Simulation summary

Compound, Symmetry, System, Functional, Remark, Result
a-InGaZnO4 (6.9 OH/nm²), -, "surface O atom (bonded to 2 Zn, and to Zr of the adsorbate; 0.2 Å below the adsorbate-free surface's top heavy atom) beside the adsorbed product of the step O-ZrCl3* + H2O → O-ZrCl2(OH)* + HCl (earlier: ZrCl4 binds at O-H and loses Cl as HCl), coverage 0.86 per nm²", r²SCAN+rVV10, "one small patch, and a learned potential made the glass; the surface is metastable, as it has a lower form; the product may have lower forms", shortest O–Zn bond length 1.96 Å; d_max(O–Zn) 1.97 Å; substrate–adsorbate bond distance d(O–Zr) 1.95 Å
clean Ir(111), -, "Cl atom (bonded to Mo, and to Ir of the surface; Cl-Mo 2.82 Å, Cl-surface Ir 2.36 Å) of intact adsorbed MoOCl4, coverage 0.98 per nm²", RPBE ΔSCF on r²SCAN+rVV10 geometries, "not checked against measurements; partly dissociated, with a bond stretched by over 18%; at best metastable, as a reacted form is lower", Cl 2p3/2 binding energy plus the adsorbate-free surface's work function minus the 2p3/2 binding energy of Cl bonded to Mo in gaseous MoOCl4 -2.68 eV
"(Mg, Hf)-codoped w-AlN with Mg on 25% and Hf on 25% of cation sites", -, "stress-free, one quasi-random Al24Mg12Hf12N48 cell", r²SCAN, -, longitudinal wave velocity along the c axis at constant electric displacement 6.62 km s⁻¹
SiH2OC(CH3)(CHC(CH3)(O))* → SiHOC(CH3)(CHC(CH3)(O))* + H* on Cu(111), -, -, rev-vdW-DF2, -, "Si-H bond length in the transition state (breaking bond) 2.10 Å; absolute value of the transition-state imaginary frequency, frozen slab 581 cm-1; Q_ads^TS (Bader, net) -0.18 e; ΔE_ZPE‡ for the forward reaction -0.08 eV"
SiHF3 adsorbed on the Ru(0001) surface, -, -, optB88-vdW//rev-vdW-DF2, the same calculation in rev-vdW-DF2 missed its lab check, adsorption energy E_ads (negative = bound) -0.29 eV; formation energy w.r.t. HF(g) + SiH4(g) + H2(g) -4.36 eV
V⁻ + O channel of DEA to gaseous VO, -, -, B2GP-PLYP-D3(BJ)//ωB97X-D3(BJ), not checked against measurements, thermochemical onset at 0 K 6.11 eV
the gas-phase oxidative addition RuCl2(CO)2 + NH3 → RuH(NH2)Cl2(CO)2, -, -, PW6B95-D3(BJ)//ωB97X-D3(BJ), the same calculation in ωB97M-V missed its lab check on activation energies, activation enthalpy ΔH‡ at 298 K for the singlet pathway from isolated reactants 86.4 kJ mol⁻¹
bare RuAl (110) substrate, -, "F atom (bonded to Al and 2 Ru of the surface) of reacted SF4 (split into FS (on Ru), F (on Al) and 2 × F (on Al and Ru)), coverage 1.00 per nm²", r²SCAN ΔSCF on r²SCAN+rVV10 geometries, not checked against measurements; other products may be lower, "F 1s binding energy shift relative to the average over inequivalent F atoms bonded to S in gas-phase SF4, with the adsorbate-free surface's work function added -4.97 eV; initial-state part of the F 1s shift (relative to F bonded to S in gaseous SF4, the mean over its unlike such atoms, after adding the adsorbate-free surface's work function) -1.54 eV; final-state (screening) part of the F 1s shift (relative to F bonded to S in gaseous SF4, the mean over its unlike such atoms, after adding the adsorbate-free surface's work function) -3.43 eV"
parallel bilayer of HfSe2 midway between AbC AbC and AbC BcA stacking, -, "sites lettered from the bottom, anions in capitals", r²SCAN+rVV10, not checked against measurements, total energy referenced to the AbC AbC stacking order 26.10 meV per unit cell; van der Waals gap (distance between facing atomic planes) 3.286 Å
sphalerite ZnTe, -, Cl_i, HSE, -, "d_min(Cl–Zn), q = +1 2.30 Å"
N at the Rh(111)/N-terminated TiN(111) coincidence interface, -, "substituting on the most compressed Rh site, one solute atom per 1.00 nm², matched at 16:13 surface cells, rotated by 13.9°, TiN strained by -0.4% and -0.4%", r²SCAN, "not checked against measurements; an idealized interface, with no sites tried inside the TiN; the solute relaxes over 1 Å off that site", "solute trapping energy relative to an interstitial site in bulk Rh, negative if trapped 0.02 eV"
reaction Ta(N(CH3)2)4N* + H* → Ta(N(CH3)2)3N* + HN(CH3)2* on N-terminated ε-TaN(10-11), -, -, harmonic transition-state theory on optB88-vdW//rev-vdW-DF2, the same calculation in rev-vdW-DF2 missed its lab check on barriers, "common logarithm of the rate constant of the forward reaction in s⁻¹ per site, at 200 °C and unit coverages -10.6; common logarithm of the rate constant of the forward reaction in s⁻¹ per site, at 300 °C and unit coverages -6.4; common logarithm of the rate constant of the forward reaction in s⁻¹ per site, at 400 °C and unit coverages -3.4; 300 °C reverse rate constant per site at unit coverages, log10(k/s⁻¹) -16.4"
electron-attachment-induced cleavage of vapor-phase Se(CF3)Cl into neutral Se(CF3) and the atomic chlorine anion, -, -, r²SCAN-D4//ωB97X-D3(BJ), not checked against measurements, thermochemical onset at 0 K -0.94 eV
aqueous cleavage of the Hf-O bond of Hf(OH)3-OTi(OH)3 (a cluster model of doped or mixed HfO2) by OH⁻, -, "3 further explicit waters, etchant at 1 mol/L, hydrolysis", ωB97M-V/SMD//B3LYP-D4, "this method missed its lab check; the metal has fewer neighbors than in many solids, so may react far more easily than its film; the metal may hold too few waters; ωB97M-V's barriers on metals are below measured ones; forms with a further bridge, which can be much lower, were left out", Δ‡G at 25 °C (greatest increase from the reactants or any preceding local minimum) 69.5 kJ mol⁻¹; per-bond log10 TST rate (rate in s⁻¹) for 1 M etchant at T = 25 °C 0.6
second intermediate in the cleavage of the Si–O bond of the SiO2 cluster model Si(OH)F2-OSiH3 by H2F3⁻ in aqueous solution, -, "3 further explicit waters, etchant at 1 mol/L, associative path; at this point: adduct", ωB97M-V/SMD//B3LYP-D4, -, WBI of the Si–O bond to the leaving group 0.68; partial charge on the central Si from IAO population analysis 2.02 e; IAO-derived partial atomic charge on the O being displaced -1.02 e
densified amorphous SiO2, -, "one He atom, at one cell's lowest site, centred 2.86 Å from the nearest atom of the undisturbed glass, closest contact He to O 2.87 Å, at rest", r²SCAN+rVV10, the glass is a bond-switching model, QTAIM charge of He -0.01 e; maximum atomic displacement of the glass 0.01 Å; glass strain energy 0.00 eV
"one Y adatom on free-standing graphene with a ring vacancy, i.e. six atoms of one hexagon missing", -, -, HSE06+rVV10 on r²SCAN+rVV10 geometries, the same calculation in r2SCAN+rVV10 missed its lab check, "E_ads at the most favorable site, referenced to the isolated atom, positive for binding 9.98 eV; ΔE at the most stable site, relative to an adatom on the defect-free sheet -8.29 eV"
bare Rh(111), -, "C atom (in C8H24N4Ta; bonded to 3 H and N; one of 8 alike) of reacted Ta(NMe2)5 (split into C8H24N4Ta (on Rh) and C2H6N (on Rh)), coverage 1.01 per nm²", r²SCAN on r²SCAN+rVV10 geometries, "other products may be lower; the hole is probably overscreened in this small cell; a charge-transfer final state, so the main line may lie higher", "Bader charge on C in the core-hole state, including the charge of the hole -0.76 e; Bader electrons gained by the adsorbate upon core-hole creation (overestimates the charge transfer) 0.80"
amorphous In-Ga-Zn oxide (In:Ga:Zn = 4:1:1), -, "In atom (bonded to 5 O; to 6 O without the defect; 3.84 Å from the defect) at an O vacancy holding one H (charge -1; as H on metal; the missing O was bonded to 2 In and 2 Ga; nearest metals Ga at 1.8 Å, Ga at 2.2 Å, In at 2.3 Å, In at 2.3 Å and Ga at 3.4 Å)", HSE06 on r²SCAN geometries, "such values missed their lab check, which had only other elements; a learned potential made the glass; the structure isn't a minimum in HSE06; it may ionize in a larger cell; metals trap two of the electrons, and in HSE06 such forms are almost never as stable as charge +1", ¹¹⁵In NMR quadrupolar coupling parameter C_Q -248 MHz
gas-phase dissociative electron attachment e⁻ + dmap → (CH3)2NCH2CHCH3⁻ + O, -, parent molecule: 1-dimethylamino-2-propoxyl radical, PBE0-D3(BJ)//ωB97X-D3(BJ), not checked against measurements, thermochemical onset at 0 K 4.10 eV
electron-attachment-induced cleavage of vapor-phase CCl4 into neutral CCl3 and the atomic chlorine anion, -, -, ωB97M-V//ωB97X-D3(BJ), not checked against measurements, thermochemical onset at 0 K -0.66 eV
diamond cubic Si, -, "Fe_i–Ge_Si, charge +1, spin 3/2, about Cs symmetry, nucleus: Si with 3 Si at 2.35 Å and 1 Ge at 2.39 Å, 4.62 Å from the atom with the most spin", r²SCAN on HSE06 geometries, -, Voronoi atomic spin population ρ 0.007 electrons
gaseous TeOF⁻, -, "singlet, anion of: fluorooxotellurium", B2GP-PLYP-D3(BJ)//ωB97X-D3(BJ), -, electronic energy of the triplet state with respect to the singlet state 0.37 eV
gaseous WOI2, -, -, PBE0-D3(BJ), -, dipole moment (magnitude) 1.02 D; E_HOMO -6.63 eV; calculated energy gap between the HOMO and LUMO 3.38 eV; zero-point correction 10.8 kJ mol⁻¹; standard entropy S° at 298 K 377 J/(mol K)
molecule of O2 occupying an interstice in an amorphous oxide of In and Zn in the atomic ratio 5:1, -, "charge -2, as a peroxide ion, with O bonded to In at 2.26 Å, In at 2.26 Å, In at 2.51 Å, and O bonded to In at 2.13 Å, In at 2.43 Å", r²SCAN, a learned potential made the glass; in a larger cell the conduction band may take its electrons, "d_O–O 1.486 Å; ω_max of the defect (harmonic, host fixed) 857 cm-1; ⟨q_Bader⟩ of those O atoms -0.72 e"
zinc-blende GaP, "F-43m, No. 216", "V_Ga–Si_Ga, in the lowest form on its migration path", GGA-PBEsol, not checked against measurements, "minimum principal component of the elastic dipole tensor, charge state -2, Fermi level at the valence band maximum (positive for expansion) -11.7 eV; P2 (principal elastic dipole components ordered P1 ≤ P2 ≤ P3, positive = expansive), q = -2, EF = E_VBM -11.1 eV; largest elastic dipole eigenvalue at charge -2, Fermi energy at the valence-band maximum (positive if the lattice expands) -10.1 eV"
nitrogen-for-sulfur substitution paired with a neighbouring sulfur vacancy within the same sulfur sublayer of free-standing 1L 2H-MoS2, -, -, dielectric-dependent range-separated hybrid r²SCAN, such values missed their lab check, (+/0) donor level above the valence band 0.29 eV; (+/0) donor level below the conduction band 2.47 eV; vacuum-aligned ε(+1/0) -6.37 eV; (0/-) acceptor level above the valence band 1.29 eV; (0/-) acceptor level below the conduction band 1.46 eV; vacuum-aligned ε(0/-1) -5.37 eV
the gas-phase ion-pair formation e⁻ + GeMeCl3 → GeMeCl2⁺ + Cl⁻ + e⁻, -, -, PBE0-D3(BJ)//ωB97X-D3(BJ), not checked against measurements, thermochemical onset at 0 K 8.12 eV
wurtzite GaN, P63mc, "Rh on Ga's site, net spin 1 μB at charge +1 and 2 μB at charge 0", r²SCAN, such values missed their lab check, "luminescence band width at 0 K for capture of an electron by the defect with charge +1 0.41 eV; PL FWHM (0 K, hole capture, initial charge 0) 0.38 eV"
P substituting for Co at the coincidence interface of Si-terminated CoSi2(111) with N-terminated WC-type TaN(0001), -, "substituting for Co 1.8 Å from the interface plane, one solute atom per 0.86 nm², matched at 7:12 surface cells, rotated by 10.9°, TaN strained by -2.2% and -2.2%", r²SCAN, "not checked against measurements; an idealized interface, with no sites tried inside the TaN; a lower structure may exist; the clean interface may be only metastable", energy of the segregated solute minus that of the solute on a substitutional site in bulk CoSi2 0.15 eV
reaction MoCp(CO)2(NO)* → MoCp(CO)(NO)* + CO* on Mo(110), -, -, rev-vdW-DF2, it probably has a faster way to split, "Mo-C bond length in the transition state (breaking bond) 2.58 Å; absolute value of the transition-state imaginary frequency, frozen slab 97 cm-1; Q_ads^TS (Bader, net) -2.88 e; ΔE_ZPE‡ for the forward reaction -0.04 eV"
an isolated pair of neutral Na and Zn atoms, -, "lowest electronic state found, spin-unrestricted", scalar-relativistic r²SCAN, -, ⟨S²⟩ value at R = 0.45 Å 0.75; ⟨S²⟩ value at R = 0.5 Å 3.75; ⟨S²⟩ value at R = 0.6 Å 3.75; ⟨S²⟩ value at R = 0.7 Å 3.76; ⟨S²⟩ value at R = 0.8 Å 3.75; ⟨S²⟩ value at R = 0.9 Å 0.79